Simulation summary

ordered Sn0.5Ge0.5 (space group R-3m), (0001) plane strained biaxially by +1% | PET-OMat-S (machine-learned potential) | E_strained − E_unstrained: 1.665 meV per atom | average in-plane stress (tensile positive): 0.859 GPa
Zr2Ta2SiGe (space group Imma), +2% biaxial strain in the (001) plane, other dimensions held | DFT (r2SCAN) | density of electronic states g(E) within roughly 0.4 eV on either side of the Fermi level: 0.429 states/eV per atom | E_strained − E_unstrained: 17.76 meV per atom | average in-plane stress (tensile positive): 7.338 GPa
Sr2AlO3H (space group I4mm), (110) plane strained biaxially by -1.5% | hybrid DFT (HSE06) | calculated minimum direct energy gap: 6.002 eV
chalcopyrite MgGeP2 | DFT (LDA) | formation energy: -0.31 eV atom⁻¹
Co4Al3GaGe4 (space group I4mm) | PBEsol+DMFT | long-time d-shell moment in the paramagnet (maximum over sites): 0.277 μB | largest instantaneous d-shell moment m_inst: 1.355 μB | quasiparticle mass enhancement factor m*/m_b: 1.471
SrCuIn (space group C2/m), fixed SrAgIn cell | DFT (r2SCAN) | density of electronic states g(E) within roughly 0.2 eV on either side of the Fermi level: 0.514 states/eV per atom | orientationally averaged unscreened plasma frequency: 3.446 eV | directionally averaged resistivity–mean free path product: 23.61 10⁻¹⁶ Ω m²
CsNaLi2Se2 (space group P4mm) | PET-MAD-S 1.6 (machine-learned potential) | volume per atom: 26.5 Å³ per atom
In3Al3Sb2As4 (space group P3m1), (11-20) plane strained biaxially by -1% | DFT (r2SCAN) | volume per atom: 27.4 Å³ per atom
Rb4IrO4 (space group C2/m) | DFT-PBEsol | maximum atom-resolved spin moment: 1.273 μB
Ta2Nb2VN5 (space group P3m1) | PBEsol+DMFT | calculated bandgap: 0.00 eV
CsKAg2O4 (space group C2) | HISS+SOC | G_H: 8.41 GPa | polycrystalline Young's modulus (Hill): 22.24 GPa | highest Gamma-point phonon wavenumber of the calculated cell: 644.9 cm^-1 | mixing enthalpy with respect to C2/c CsAgO2 and C2/c KAgO2: 15.24 meV per atom | Poisson's ratio from the Hill-averaged bulk and shear moduli: 0.323 | polycrystalline longitudinal sound velocity: 2.822 km/s
Mg4Ag3In (space group P4/mmm) | PET-OMAD-S (machine-learned potential) | formation energy: -0.20 eV atom⁻¹